DFT results

Ta2TiSiC4 (P3m1), P3m1 order with 10% unlike pairs | PBEsol | relative energy taking the P3m1 atomic ordering with 40% unlike-species pairs as zero: 5.786 meV per atom